Relaxed structures from a DFT study of these cases:
- bis(ethylcyclopentadienyl)ruthenium adsorbed on a full inhibitor layer of aniline (bound by aniline + OH* → C6H6N* + H2O; 3.8 per nm²) on a disordered RuO2 layer on Ru(0001), with 3.8 OH per nm² (a model of ruthenium's native oxide)
- the reaction Ru(EtCp)2 → C14H17Ru* + H* (by C-H scission, on the surface's metal atoms; Ru(EtCp)2 = bis(ethylcyclopentadienyl)ruthenium) at a full inhibitor layer of aniline (bound by aniline + OH* → C6H6N* + H2O; 3.8 per nm²) on a disordered RuO2 layer on Ru(0001), with 3.8 OH per nm² (a model of ruthenium's native oxide)
- the reaction [C6H5N]H* + Ru(EtCp)2 → [C6H5N]Ru(EtCp)* + EtCpH (Ru(EtCp)2 = bis(ethylcyclopentadienyl)ruthenium) at a full inhibitor layer of aniline (bound by aniline + OH* → C6H6N* + H2O; 3.8 per nm²) on a disordered RuO2 layer on Ru(0001), with 3.8 OH per nm² (a model of ruthenium's native oxide)
- bis(ethylcyclopentadienyl)ruthenium adsorbed on a full inhibitor layer of aniline (bound by aniline + OH* → C6H6N* + H2O; 3.8 per nm²), less one molecule per cell, on a disordered RuO2 layer on Ru(0001), with 3.8 OH per nm² (a model of ruthenium's native oxide)
- the reaction Ru(EtCp)2 → C14H17Ru* + H* (by C-H scission, on the surface's metal atoms; Ru(EtCp)2 = bis(ethylcyclopentadienyl)ruthenium) at a full inhibitor layer of aniline (bound by aniline + OH* → C6H6N* + H2O; 3.8 per nm²), less one molecule per cell, on a disordered RuO2 layer on Ru(0001), with 3.8 OH per nm² (a model of ruthenium's native oxide)
- the reaction O-H* + Ru(EtCp)2 → O-Ru(EtCp)* + EtCpH (Ru(EtCp)2 = bis(ethylcyclopentadienyl)ruthenium) at a full inhibitor layer of aniline (bound by aniline + OH* → C6H6N* + H2O; 3.8 per nm²), less one molecule per cell, on a disordered RuO2 layer on Ru(0001), with 3.8 OH per nm² (a model of ruthenium's native oxide)
- the reaction [C6H5N]H* + Ru(EtCp)2 → [C6H5N]Ru(EtCp)* + EtCpH (Ru(EtCp)2 = bis(ethylcyclopentadienyl)ruthenium) at a full inhibitor layer of aniline (bound by aniline + OH* → C6H6N* + H2O; 3.8 per nm²), less one molecule per cell, on a disordered RuO2 layer on Ru(0001), with 3.8 OH per nm² (a model of ruthenium's native oxide)

They can include metastable forms and reference structures, such as a clean host or a free molecule. Learned potentials proposed many of the starting structures, and made any amorphous part.

A slab (C44H49N5O30Ru92, net moment 2.3 μB), relaxed in r2SCAN+rVV10 with the first 25 atoms held:
220
Lattice="13.485 0 0 -6.7425 11.6784 0 0 0 30" pbc="T T F"
Ru 1.348 0.779 6
Ru 4.045 0.779 6
Ru 6.742 0.779 6
Ru 9.439 0.779 6
Ru 12.136 0.779 6
Ru 0 3.114 6
Ru 2.697 3.114 6
Ru 5.394 3.114 6
Ru 8.091 3.114 6
Ru 10.788 3.114 6
Ru -1.349 5.45 6
Ru 1.348 5.45 6
Ru 4.045 5.45 6
Ru 6.742 5.45 6
Ru 9.439 5.45 6
Ru -2.697 7.786 6
Ru 0 7.786 6
Ru 2.697 7.786 6
Ru 5.394 7.786 6
Ru 8.091 7.786 6
Ru -4.046 10.121 6
Ru -1.349 10.121 6
Ru 1.348 10.121 6
Ru 4.045 10.121 6
Ru 6.742 10.121 6
Ru 5.387 1.556 8.026
Ru 1.349 3.893 8.035
Ru 6.75 3.873 8.026
Ru 9.427 3.884 8.032
Ru -2.667 6.231 8.03
Ru -0.023 6.242 8.046
Ru 2.719 6.237 8.04
Ru 5.396 6.229 8.042
Ru 8.093 6.254 8.03
Ru -4.039 8.539 8.03
Ru 6.746 8.549 8.008
Ru 1.351 8.572 8.041
Ru -5.386 10.921 8.014
Ru -2.694 10.904 8.042
Ru 5.376 10.916 8.037
Ru 8.105 1.54 8.071
Ru 10.781 1.54 8.078
Ru 0.008 1.552 8.069
Ru 2.684 1.561 8.088
Ru -1.354 3.906 8.066
Ru 4.041 3.894 8.074
Ru -1.341 8.578 8.075
Ru 4.077 8.585 8.078
Ru -0.027 10.885 8.075
Ru 2.703 10.887 8.092
Ru 6.785 5.383 10.039
Ru 1.347 5.507 10.037
Ru 9.465 5.45 10.028
Ru -4.062 10.142 10.029
Ru 6.778 10.219 10.01
Ru 6.697 0.755 10.119
Ru 8.088 3.03 10.132
Ru 5.435 3.079 10.094
Ru 10.731 3.094 10.073
Ru -0.029 3.185 10.085
Ru 4.089 5.454 10.124
Ru -2.683 7.777 10.115
Ru -0.002 7.798 10.141
Ru 2.785 7.78 10.112
Ru 8.183 7.802 10.146
Ru 1.32 0.805 10.2
Ru 4.054 0.849 10.174
Ru 9.433 0.874 10.224
Ru 12.161 0.851 10.175
Ru 2.619 3.165 10.167
Ru 5.438 7.698 10.163
Ru 1.227 10.036 10.154
Ru -1.386 10.094 10.228
Ru -1.292 5.453 10.26
Ru 4.227 10.049 10.25
O 2.626 10.752 11.342
O -0.687 4.169 11.806
O 9.052 2.277 11.87
O 9.643 5.07 11.926
O 6.695 0.712 12.03
O 6.921 4.877 11.985
O 1.229 5.899 12.023
O 4.121 1.218 12.136
O 11.95 1.216 12.092
O 5.677 7.403 12.12
O 3.055 7.832 12.083
O -2.423 10.132 12.099
O 1.243 1.046 12.187
O 2.355 3.325 12.16
O 4.168 5.192 12.249
O 8.494 7.714 12.168
Ru 6.827 8.946 12.204
O 5.053 9.963 12.209
Ru -3.949 11.482 12.226
Ru 6.447 11.44 12.288
Ru 4.275 3.158 12.377
Ru 1.787 9.229 12.573
Ru 7.103 2.766 12.676
Ru -0.156 7.341 12.668
Ru -2.863 8.127 12.661
O -5.41 10.318 12.716
Ru -2.104 5.428 12.798
Ru -0.542 10.51 12.836
Ru 8.281 5.838 13.096
Ru 0.915 4.372 13.205
Ru 5.784 5.873 13.301
Ru 2.727 6.276 13.258
O -1.204 8.683 13.555
O 5.543 3.551 13.722
O 1.136 10.534 13.742
O -0.45 5.747 13.847
O -3.375 6.584 13.763
O 1.377 7.732 13.821
H 4.451 7.921 13.82
H 7.941 0.662 13.909
O 8.154 4.001 13.855
Ru 9.568 2.615 14.022
O 11.077 3.858 13.959
H 5.301 0.837 14.058
O 0.152 2.899 14.069
O 7.787 1.6 14.171
N 12.772 0.072 14.326
Ru 11.944 2.026 14.273
N 4.386 7.029 14.32
O 10.372 0.942 14.39
H 3.137 3.968 14.426
O 7.171 6.622 14.421
N -1.246 11.564 14.364
H 5.208 11.164 14.472
N 2.417 4.679 14.585
H 1.483 1.398 15.031
C -6.367 11.243 15.049
H 6.245 9.276 15.201
C 1.514 0.341 15.268
H 3.222 9.174 15.33
C 7.138 9.879 15.357
C 4.259 7.317 15.696
H -0.38 9.407 15.671
C -0.822 11.517 15.657
H 0.847 6.437 15.842
C -5.176 9.279 15.796
C -4.087 11.422 15.777
H 8.322 8.207 15.938
H 3.522 0.354 15.987
H 5.645 1.955 15.954
N 9.387 3.008 16.048
C 2.18 4.758 15.968
C -4.038 10.047 16.01
C 3.618 8.5 16.087
H -1.989 4.638 16.153
C 12.171 1.834 16.311
H 8.504 2.554 16.284
H -3.117 9.585 16.35
C -0.407 10.313 16.265
C 5.919 1.021 16.437
H 3.475 3.092 16.385
H 5.254 5.544 16.351
H 10.156 2.51 16.542
C 9.389 4.375 16.488
C -2.895 5.077 16.548
C 1.33 5.728 16.505
C 4.745 6.448 16.668
H 4.339 11.582 16.671
H 0.254 3.338 16.804
C 2.817 3.844 16.813
H 7.278 4.39 16.86
C 11.857 0.592 16.981
C -0.215 2.398 17.036
C 8.21 4.94 16.957
C -2.875 6.328 17.145
H -1.941 6.877 17.191
C 3.457 8.793 17.431
C 8.244 6.186 17.568
C -0.036 10.302 17.598
C 9.45 6.869 17.686
H 2.948 9.707 17.716
C 6.282 0.987 17.771
C 1.125 5.765 17.875
H 7.327 6.631 17.933
C 12.841 0.324 17.985
C 0.223 1.461 18.019
C 4.58 6.75 18.013
H 0.286 9.369 18.048
H 6.446 9.926 18.012
C 2.608 3.896 18.182
H -4.012 7.839 18.168
H 0.468 6.519 18.294
H 6.263 1.903 18.354
C 3.936 7.918 18.401
C -0.065 11.466 18.364
Ru 11.728 2.104 18.557
H 1.067 1.592 18.678
C 1.756 4.854 18.72
C 6.263 10.723 18.743
H 3.109 3.183 18.828
H 4.949 6.06 18.764
H 9.735 4.321 18.896
H 5.322 10.454 19.231
H -5.124 10.896 19.246
C 10.306 3.585 19.434
H 0.214 11.439 19.41
H 8.924 1.824 19.5
H 3.808 8.147 19.453
H 3.073 10.971 19.596
C 9.875 2.264 19.762
H 1.588 4.896 19.789
C -6.081 10.747 19.75
H -1.286 4.678 19.88
C -1.879 3.782 19.97
H 7.458 9.804 20.297
C 10.901 1.636 20.537
H -6.205 11.553 20.478
C 11.976 2.58 20.648
C 2.993 11.077 20.68
H 2.007 11.489 20.899
H 3.045 10.085 21.131
H 5.062 11.489 21.147
C 10.833 0.306 21.218
H -0.578 2.404 21.168
H 10.665 0.478 22.289

A slab (C44H49N5O30Ru92, net moment 0.1 μB), relaxed in r2SCAN+rVV10 with the first 25 atoms held:
220
Lattice="13.485 0 0 -6.7425 11.6784 0 0 0 30" pbc="T T F"
Ru 1.348 0.779 6
Ru 4.045 0.779 6
Ru 6.742 0.779 6
Ru 9.439 0.779 6
Ru 12.136 0.779 6
Ru 0 3.114 6
Ru 2.697 3.114 6
Ru 5.394 3.114 6
Ru 8.091 3.114 6
Ru 10.788 3.114 6
Ru -1.349 5.45 6
Ru 1.348 5.45 6
Ru 4.045 5.45 6
Ru 6.742 5.45 6
Ru 9.439 5.45 6
Ru -2.697 7.786 6
Ru 0 7.786 6
Ru 2.697 7.786 6
Ru 5.394 7.786 6
Ru 8.091 7.786 6
Ru -4.046 10.121 6
Ru -1.349 10.121 6
Ru 1.348 10.121 6
Ru 4.045 10.121 6
Ru 6.742 10.121 6
Ru -1.344 3.907 8.031
Ru 1.341 3.894 8.021
Ru 4.024 3.899 8.042
Ru 6.742 3.881 8.016
Ru 9.433 3.881 8.009
Ru -2.671 6.228 8.036
Ru -0.034 6.246 8.042
Ru 2.72 6.241 8.041
Ru 8.085 6.245 8.044
Ru -4.041 8.553 8.048
Ru -1.351 8.573 8.045
Ru 1.352 8.574 8.033
Ru 6.739 8.554 8.025
Ru -5.381 10.918 8.037
Ru -2.707 10.904 8.041
Ru 0.004 1.543 8.071
Ru 8.091 1.541 8.09
Ru 10.793 1.533 8.06
Ru 2.681 1.563 8.079
Ru 5.388 1.553 8.059
Ru 5.4 6.23 8.057
Ru 4.079 8.587 8.086
Ru -0.007 10.902 8.068
Ru 2.705 10.872 8.055
Ru 5.388 10.912 8.062
Ru 9.439 5.436 10.038
Ru 1.327 5.51 10.018
Ru 6.811 10.215 10.045
Ru 10.693 3.045 10.067
Ru 5.445 3.088 10.083
Ru -0.045 3.179 10.068
Ru 2.585 3.167 10.146
Ru 6.775 5.374 10.074
Ru 4.085 5.455 10.128
Ru -2.702 7.734 10.099
Ru -0.016 7.81 10.105
Ru 2.762 7.786 10.107
Ru 8.159 7.781 10.14
Ru 1.251 10.046 10.131
Ru -3.98 10.074 10.108
Ru 1.321 0.817 10.189
Ru 6.685 0.758 10.178
Ru 9.46 0.835 10.195
Ru 12.183 0.841 10.199
Ru 4.041 0.86 10.16
Ru 8.127 3.039 10.178
Ru 5.413 7.698 10.186
Ru -1.312 10.151 10.15
Ru -1.321 5.478 10.266
Ru 4.215 10.077 10.284
O 2.563 10.732 11.416
O 9.454 2.368 11.536
O -0.799 4.153 11.754
O 9.456 5.084 11.946
O -2.903 9.821 11.864
O 1.101 5.952 11.978
O 12.004 1.218 12.134
O 4.024 1.338 12.083
O 2.239 3.375 12.115
O 6.881 4.876 12.077
O 2.904 7.903 12.089
O 6.546 0.817 12.185
O 1.31 0.992 12.244
O 5.582 7.453 12.155
O 8.383 7.644 12.173
Ru 6.794 8.955 12.232
O 5.046 10.003 12.218
Ru 6.67 2.74 12.338
O 4.051 5.28 12.261
Ru 4.178 3.262 12.353
Ru 6.48 11.427 12.368
Ru -3.908 11.527 12.43
Ru -0.365 7.335 12.598
Ru 1.562 9.283 12.614
Ru -3.04 7.956 12.655
Ru -2.267 5.287 12.817
Ru -0.93 10.497 12.772
O -5.466 10.302 12.921
Ru 0.809 4.397 13.112
Ru 8.179 5.84 13.223
Ru 2.565 6.333 13.245
Ru 5.682 5.896 13.33
O -1.425 8.657 13.484
O 10.749 3.614 13.72
O 5.455 3.668 13.746
O 0.646 10.496 13.713
O -0.609 5.694 13.784
O 1.156 7.751 13.789
O 0.036 2.938 13.911
O -3.467 6.459 13.864
H 4.325 7.924 13.995
N -2.554 11.288 14.013
O 10.158 1.274 14.131
Ru 11.9 2.02 14.104
Ru 8.844 2.617 14.199
H 4.556 0.528 14.264
O 8.242 4.309 14.345
H -4.335 9.274 14.297
H 4.954 11.17 14.343
N 12.564 0.029 14.375
H 2.967 4.006 14.436
N 4.226 6.972 14.358
O 6.989 6.741 14.45
N 2.23 4.709 14.55
O 7.694 1.72 15.237
C -3.705 9.447 15.163
C -2.822 10.533 15.174
H 2.453 11.257 15.209
H 1.252 1.235 15.282
H -2.171 4.843 15.509
C 6.557 11.341 15.51
H 3.118 8.928 15.739
H 0.836 6.622 15.792
C 4.094 7.022 15.762
C 0.92 0.418 15.914
H 6.834 3.735 15.868
C 1.825 4.721 15.901
N 11.96 2.283 16.033
H 5.278 9.683 15.99
H 4.92 5.083 16.062
H 2.722 2.81 16.284
H 8.909 7.835 16.251
C -3.88 8.666 16.294
H 0.271 10.12 16.266
C 6.116 10.287 16.315
C 2.238 11.175 16.266
H 5.275 0.009 16.378
C 1.108 5.792 16.432
C 3.505 8.131 16.365
C -2.159 10.85 16.361
H 12.356 1.47 16.494
C -2.165 4.574 16.553
C 4.508 5.957 16.552
C 2.167 3.638 16.716
C 1.041 10.633 16.819
C -1.813 3.265 16.929
C 6.813 3.659 16.95
C 1.505 0.168 17.145
H 5.042 2.198 17.125
H 10.739 0.508 17.183
Ru 7.872 1.154 17.229
H -2.742 6.51 17.184
C 9.781 0.035 17.303
H 6.445 4.614 17.346
H 9.061 3.834 17.372
H 2.35 0.765 17.465
C 6.032 2.476 17.466
C -2.491 5.511 17.514
C -3.192 8.968 17.463
C 6.711 10.039 17.542
C -2.341 10.065 17.49
C 8.135 3.324 17.589
C 3.39 8.197 17.744
C 0.783 5.789 17.778
C 4.383 6.022 17.931
C -5.719 10.836 17.973
C 1.817 3.637 18.056
H 0.242 6.632 18.192
H 2.933 9.066 18.195
H 6.343 9.221 18.152
C 1.093 10.875 18.221
C 11.72 2.962 18.312
H -3.34 8.37 18.355
H -1.814 10.315 18.404
H 4.698 5.179 18.537
C 3.838 7.148 18.536
C 2.33 11.536 18.536
H 12.045 1.971 18.617
C 1.135 4.721 18.596
C 6.553 2.078 18.716
H 2.076 2.79 18.682
C 7.882 2.63 18.792
C -2.486 5.193 18.87
H 0.348 10.579 18.945
H -5.252 10.654 18.933
C -2.109 3.907 19.259
H 5.103 0.665 19.351
H 8.566 2.512 19.62
H 0.864 4.727 19.645
H -2.753 5.935 19.613
H 3.74 7.194 19.615
H 4.549 10.439 19.73
C 5.808 1.371 19.8
C 9.617 0.134 19.901
H 10.228 1.04 19.868
H 4.331 2.942 20.051
H -2.07 3.647 20.312
H 6.494 0.795 20.427
C 3.723 10.646 20.413
H 3.127 9.735 20.501
H 8.796 0.325 20.598
C 5.042 2.381 20.66
H 5.726 3.097 21.12
H 4.138 10.876 21.395
H 4.49 1.877 21.455

A slab (C37H39N5O30Ru92, net moment 2.1 μB), relaxed in r2SCAN+rVV10 with the first 25 atoms held:
203
Lattice="13.485 0 0 -6.7425 11.6784 0 0 0 30" pbc="T T F"
Ru 1.348 0.779 6
Ru 4.045 0.779 6
Ru 6.742 0.779 6
Ru 9.439 0.779 6
Ru 12.136 0.779 6
Ru 0 3.114 6
Ru 2.697 3.114 6
Ru 5.394 3.114 6
Ru 8.091 3.114 6
Ru 10.788 3.114 6
Ru -1.349 5.45 6
Ru 1.348 5.45 6
Ru 4.045 5.45 6
Ru 6.742 5.45 6
Ru 9.439 5.45 6
Ru -2.697 7.786 6
Ru 0 7.786 6
Ru 2.697 7.786 6
Ru 5.394 7.786 6
Ru 8.091 7.786 6
Ru -4.046 10.121 6
Ru -1.349 10.121 6
Ru 1.348 10.121 6
Ru 4.045 10.121 6
Ru 6.742 10.121 6
Ru 5.382 1.556 8.044
Ru -1.35 3.9 8.037
Ru 1.343 3.899 8.026
Ru 4.03 3.903 8.041
Ru 6.741 3.873 8.03
Ru 9.428 3.876 8.008
Ru -2.676 6.228 8.022
Ru -0.022 6.248 8.038
Ru 2.722 6.243 8.048
Ru 8.083 6.248 8.042
Ru -1.352 8.568 8.047
Ru 1.354 8.57 8.044
Ru 6.743 8.554 8.028
Ru -5.377 10.917 8.04
Ru -2.705 10.902 8.039
Ru 0.005 1.543 8.068
Ru 8.099 1.544 8.079
Ru 10.794 1.532 8.058
Ru 2.678 1.565 8.076
Ru 5.403 6.229 8.059
Ru -4.044 8.55 8.05
Ru 4.08 8.588 8.089
Ru 0.001 10.894 8.062
Ru 2.708 10.871 8.079
Ru 5.391 10.913 8.063
Ru 10.704 3.056 10.049
Ru 9.45 5.441 10.02
Ru 1.336 5.523 10.028
Ru 6.816 10.207 10.047
Ru 6.672 0.752 10.134
Ru 5.449 3.072 10.099
Ru -0.045 3.185 10.07
Ru 2.593 3.173 10.149
Ru 6.782 5.368 10.08
Ru 4.092 5.467 10.131
Ru -2.698 7.728 10.094
Ru -0.028 7.804 10.115
Ru 2.772 7.795 10.118
Ru -3.973 10.072 10.112
Ru -1.308 10.144 10.134
Ru 1.316 0.826 10.186
Ru 9.458 0.827 10.188
Ru 4.028 0.869 10.154
Ru 12.181 0.854 10.195
Ru 8.098 3.024 10.181
Ru -1.311 5.453 10.183
Ru 5.424 7.704 10.194
Ru 8.159 7.782 10.155
Ru 1.248 10.039 10.152
Ru 4.226 10.075 10.285
O 2.578 10.761 11.414
O 9.463 2.405 11.598
O -0.718 4.255 11.764
O 9.562 5.118 11.917
O -2.865 9.829 11.87
O 1.143 6.053 11.993
O 6.445 0.721 12.058
O 12.032 1.262 12.13
O 4.003 1.38 12.068
O 2.248 3.415 12.11
O 6.934 4.824 12.078
O 2.931 7.975 12.111
O 1.306 1.027 12.23
O 5.622 7.445 12.163
O 8.4 7.605 12.196
Ru 6.814 8.956 12.244
O 5.065 10.008 12.222
Ru 4.189 3.307 12.341
O 4.062 5.327 12.253
Ru 6.675 2.691 12.399
Ru 6.485 11.45 12.362
Ru -3.918 11.549 12.382
Ru -2.147 5.464 12.744
Ru -0.307 7.448 12.665
Ru -3.02 7.973 12.667
Ru 1.623 9.351 12.68
Ru -0.957 10.488 12.761
O -5.456 10.331 12.911
Ru 0.866 4.479 13.115
Ru 8.249 5.752 13.245
Ru 5.733 5.852 13.336
Ru 2.609 6.389 13.275
Ru 9.08 2.995 13.605
O -1.43 8.698 13.568
O 10.904 3.791 13.669
O 5.43 3.789 13.756
O -0.531 5.795 13.799
O 0.655 10.628 13.765
O 0.119 2.982 13.907
O -3.428 6.474 13.864
O 1.231 7.829 13.858
O 7.531 1.859 14.039
N -2.626 11.318 13.99
O 10.141 1.513 14.053
Ru 11.966 2.12 14.115
H 4.432 7.88 14.092
H 4.465 0.564 14.246
H -4.293 9.179 14.193
H 4.879 11.287 14.226
N 12.506 0.106 14.351
N 4.31 6.913 14.407
H 3.041 4.081 14.458
O 7.03 6.663 14.459
O 8.355 4.324 14.621
N 2.281 4.759 14.571
C -3.745 9.427 15.096
C -2.975 10.595 15.144
Ru 7.757 0.276 15.185
C 6.409 11.294 15.495
H 1.03 1.27 15.641
H -2.538 4.859 15.573
H 5.238 9.496 15.568
H 0.664 6.507 15.793
C 4.24 6.886 15.824
C 1.858 4.728 15.917
H 2.987 8.613 15.888
N 11.949 2.38 16.029
C 0.677 0.359 16.114
H 5.437 5.116 16.052
H 8.948 7.756 16.146
C 5.978 10.101 16.082
H 3.523 10.905 16.113
C -3.929 8.651 16.228
H 2.969 2.933 16.328
H 4.743 0.304 16.431
H 9.78 1.855 16.404
C 1.006 5.705 16.434
C -2.515 11.03 16.386
H 12.337 1.566 16.499
C 3.508 7.872 16.486
C 2.599 11.338 16.464
C -2.469 4.565 16.609
C 4.866 5.884 16.562
C 9.093 1.069 16.651
C 2.297 3.684 16.738
H 7.515 3.321 16.792
H 1.25 9.575 16.806
C 11.549 3.31 16.948
C 1.431 10.637 16.878
C 7.772 1.246 17.13
C 0.462 11.608 17.248
H 6.05 2.489 17.29
H -3.333 6.367 17.316
C 6.459 9.709 17.32
C -3.371 9.039 17.439
C -5.606 11.651 17.364
C 7.13 2.55 17.466
C -2.693 10.249 17.518
C -2.919 5.412 17.605
H -0.524 11.381 17.604
C 0.615 5.635 17.762
H 6.098 8.788 17.764
H 1.885 0.576 17.86
C 4.757 5.881 17.946
C 3.421 7.875 17.869
C 7.387 10.505 17.981
C 1.899 3.626 18.064
H -0.052 6.393 18.158
C 11.632 2.96 18.317
H -3.512 8.436 18.328
H 2.857 8.652 18.373
H 5.231 5.089 18.512
H -2.323 10.594 18.479
H 12.05 1.993 18.584
C 1.06 4.605 18.583
C 4.044 6.875 18.607
H 2.255 2.824 18.7
C 7.415 2.928 18.923
C -2.834 5.063 18.951
H -5.735 10.218 18.96
H 8.491 2.974 19.097
H 6.999 3.908 19.162
C 11.194 3.827 19.298
H 6.987 2.196 19.612
H 0.746 4.563 19.618
H -3.192 5.739 19.719
H 3.965 6.864 19.687
H 11.269 3.536 20.34

A slab (C44H49N5O30Ru92, net moment 4.8 μB), relaxed in r2SCAN+rVV10 with the first 25 atoms held:
220
Lattice="13.485 0 0 -6.7425 11.6784 0 0 0 30" pbc="T T F"
Ru 1.348 0.779 6
Ru 4.045 0.779 6
Ru 6.742 0.779 6
Ru 9.439 0.779 6
Ru 12.136 0.779 6
Ru 0 3.114 6
Ru 2.697 3.114 6
Ru 5.394 3.114 6
Ru 8.091 3.114 6
Ru 10.788 3.114 6
Ru -1.349 5.45 6
Ru 1.348 5.45 6
Ru 4.045 5.45 6
Ru 6.742 5.45 6
Ru 9.439 5.45 6
Ru -2.697 7.786 6
Ru 0 7.786 6
Ru 2.697 7.786 6
Ru 5.394 7.786 6
Ru 8.091 7.786 6
Ru -4.046 10.121 6
Ru -1.349 10.121 6
Ru 1.348 10.121 6
Ru 4.045 10.121 6
Ru 6.742 10.121 6
Ru 5.378 1.553 8.033
Ru 1.337 3.899 8.026
Ru 4.026 3.904 8.038
Ru 6.746 3.877 8.027
Ru 9.432 3.874 8.011
Ru -2.67 6.227 8.023
Ru -0.022 6.244 8.041
Ru 8.086 6.25 8.037
Ru -1.351 8.564 8.04
Ru 1.359 8.566 8.039
Ru 6.742 8.562 8.029
Ru -5.378 10.916 8.043
Ru -2.706 10.904 8.032
Ru 0.003 10.889 8.045
Ru 0.002 1.541 8.079
Ru 8.108 1.546 8.069
Ru 10.799 1.532 8.069
Ru 2.673 1.567 8.074
Ru -1.357 3.899 8.052
Ru 2.722 6.248 8.05
Ru 5.402 6.232 8.055
Ru -4.041 8.555 8.054
Ru 4.077 8.587 8.096
Ru 2.715 10.873 8.085
Ru 5.395 10.916 8.076
Ru 9.453 5.435 10.016
Ru 1.339 5.518 10.032
Ru 6.683 0.747 10.091
Ru 4.026 0.86 10.127
Ru 5.441 3.068 10.075
Ru 10.699 3.052 10.076
Ru -0.048 3.186 10.081
Ru 2.576 3.169 10.148
Ru 6.784 5.371 10.063
Ru 4.093 5.461 10.126
Ru -2.695 7.731 10.095
Ru -0.022 7.804 10.112
Ru 2.781 7.787 10.145
Ru 8.163 7.786 10.142
Ru 1.253 10.037 10.134
Ru -3.958 10.075 10.12
Ru -1.299 10.148 10.109
Ru 6.823 10.224 10.069
Ru 1.328 0.816 10.189
Ru 9.456 0.83 10.189
Ru 12.184 0.847 10.236
Ru 8.108 3.032 10.162
Ru -1.305 5.456 10.215
Ru 5.427 7.702 10.191
Ru 4.239 10.068 10.298
O 2.588 10.749 11.395
O 9.409 2.358 11.667
O -0.707 4.228 11.791
O 9.547 5.103 11.913
O -2.938 9.828 11.907
O 6.451 0.721 11.999
O 4 1.357 12.036
O 6.927 4.834 12.029
O 1.175 6.004 12.008
O 2.225 3.394 12.122
O 2.991 7.912 12.145
O 1.315 0.995 12.247
O 11.973 1.216 12.199
O 4.077 5.294 12.241
O 5.627 7.461 12.156
O 8.423 7.661 12.166
Ru 6.646 2.686 12.342
Ru 4.18 3.274 12.299
Ru 6.823 8.974 12.256
O 5.063 10.004 12.251
Ru 6.481 11.44 12.418
Ru -3.902 11.547 12.461
Ru -0.289 7.409 12.64
Ru -3.015 7.969 12.646
Ru 1.632 9.293 12.623
Ru -0.927 10.463 12.7
Ru -2.17 5.422 12.76
O -5.458 10.319 12.989
Ru 0.855 4.456 13.154
Ru 8.227 5.817 13.165
Ru 5.735 5.872 13.291
Ru 2.641 6.331 13.293
O -1.411 8.683 13.522
O 10.871 3.695 13.602
O 0.697 10.606 13.612
Ru 9.1 2.789 13.713
O 5.465 3.696 13.693
H 7.548 0.792 13.816
O -0.541 5.788 13.8
O -3.449 6.483 13.844
O 1.235 7.782 13.82
O 7.403 1.747 14.009
O 0.099 2.995 14.036
N -2.43 11.4 13.953
H 4.689 0.665 14.058
Ru 11.947 2.116 14.163
H 3.064 3.934 14.182
O 8.181 4.281 14.28
H 4.414 7.831 14.27
O 7.056 6.716 14.394
H 4.96 11.288 14.394
N 12.57 0.145 14.451
O 10.095 1.34 14.532
N 2.382 4.629 14.504
N 4.355 6.832 14.481
H -3.989 9.301 14.61
C -2.571 10.803 15.222
H 2.445 10.805 15.28
H 5.83 9.354 15.383
C -3.338 9.651 15.406
H -1.857 5.242 15.597
C 6.561 11.37 15.562
H 5.412 4.68 15.707
H 3.212 2.517 15.791
H 0.401 9.197 15.755
H 6.802 2.69 15.938
C 2.308 4.468 15.895
C 4.565 6.655 15.879
H 0.756 1.585 15.957
N 11.583 2.615 16.012
C 6.423 10.042 15.979
H 5.479 0.554 16.154
C 2.186 10.342 16.221
C 0.634 0.56 16.289
Ru 9.71 2.331 16.314
H 1.432 6.388 16.279
C -1.858 11.335 16.302
H 8.332 4.854 16.396
C 5.164 5.495 16.377
H 3.726 8.547 16.373
C 2.843 3.299 16.45
C 1.13 9.542 16.477
C -1.516 4.945 16.578
C -3.302 8.982 16.618
C 7.541 2.776 16.718
C 1.834 5.482 16.722
H -3.877 8.07 16.732
C 4.239 7.677 16.762
C -1.359 3.583 16.87
C 8.39 3.921 16.934
C 7.023 9.608 17.149
H -1.519 6.935 17.342
C 1.219 0.12 17.469
H 6.9 8.578 17.457
H 3.978 10.268 17.461
C 2.926 10.584 17.496
C -1.865 10.684 17.526
C 7.927 1.775 17.627
C -1.354 5.889 17.579
H 7.531 0.768 17.674
C 5.46 5.389 17.726
C -2.56 9.489 17.68
H 2.988 11.661 17.688
C 2.953 3.17 17.824
C 1.115 9.208 17.894
C -5.716 10.497 17.915
C 9.252 3.629 18.023
H 1.813 0.812 18.05
C -0.912 3.201 18.14
H 5.919 4.48 18.096
C 1.97 5.349 18.093
C 4.559 7.574 18.108
H 3.415 2.284 18.244
H -0.766 2.146 18.346
C 9 2.296 18.442
H 9.994 4.289 18.447
H 0.379 8.56 18.354
H -1.295 11.093 18.353
C 2.142 9.822 18.527
C 2.531 4.205 18.649
C 5.178 6.435 18.598
H -2.544 8.968 18.631
H 1.654 6.163 18.731
H 4.336 8.396 18.774
H -5.258 10.167 18.84
C -1.011 5.499 18.87
C -0.759 4.157 19.135
H 9.897 0.65 19.501
C 9.621 1.691 19.659
H 2.651 4.128 19.724
H -0.909 6.238 19.658
H 5.428 6.354 19.65
H 10.541 2.235 19.886
C 2.487 9.781 19.982
H -0.448 3.848 20.127
H 3.573 9.881 20.103
H 2.447 7.636 20.273
H 2.069 10.664 20.482
H 7.73 1.238 20.633
H 0.915 8.435 20.638
C 2 8.532 20.708
C 8.652 1.785 20.841
H 8.383 2.824 21.042
H 9.101 1.367 21.744
H 2.262 8.568 21.766
